Simulation summary

According to DFT-r2SCAN, half-Heusler HfPdSn has a low-frequency dielectric constant of 21.3.
According to HSE06+SOC, Ga2SiSe (space group I-42d) has a Seebeck coefficient α at 900 K without doping of -364 uV/K.
According to DFT-r2SCAN, Ti3SiO (space group Cmcm) has a slope of ω(P) for the highest-energy phonon of 5.7 cm-1/GPa, a mode Grüneisen parameter of the highest-frequency phonon of 1.98, a lowest mode Grüneisen parameter γi, excluding modes below 50 cm-1 of 0.72 and a bulk modulus (K) of 179 GPa.
According to DFT-r2SCAN, the indium molybdenum selenide InMo3Se3 (space group P63/m) has a root mean square atomic displacement (In, ∥ c, 298 K) of 0.240 Å, a root-mean-square displacement of indium perpendicular to the c axis at 298 K of 0.242 Å, a root mean square atomic displacement (Mo, ∥ c, 298 K) of 0.063 Å, a root-mean-square displacement of molybdenum perpendicular to the c axis at 298 K of 0.090 Å, a root mean square atomic displacement (Se, ∥ c, 298 K) of 0.091 Å and a root-mean-square displacement of selenium perpendicular to the c axis at 298 K of 0.112 Å.
According to DFT-r2SCAN, Ba3MgSi2O8 (space group P-3) has a vib. free energy (50 K) of 70 meV atom⁻¹, a vib. free energy (100 K) of 67 meV atom⁻¹, a vib. free energy (200 K) of 56 meV atom⁻¹, a vib. free energy (298 K) of 36 meV atom⁻¹, a vib. free energy (600 K) of -57 meV atom⁻¹ and a vib. free energy (1000 K) of -236 meV atom⁻¹.
At the HSE06+SOC level, holes in AgInO(SeO4) (space group C2/c) shows a thermopower at 600 K for a doping level of 1e+18 cm⁻³ of 741 uV/K, a thermopower at 600 K for a doping level of 1e+19 cm⁻³ of 543 uV/K, a thermopower at 600 K for a doping level of 1e+20 cm⁻³ of 346 uV/K and a thermopower at 600 K for a doping level of 1e+21 cm⁻³ of 160 uV/K.
At the DFT-r2SCAN level, ordered In0.5Ga0.5N (space group I-42d) shows a mean linear expansion coefficient α at 1300 K of 6.0 ppm/K.
At the r²SCAN+rVV10 level, SmSI (space group R-3m) (remark: without LO-TO splitting) shows a highest optical phonon frequency at Γ of 283 cm-1.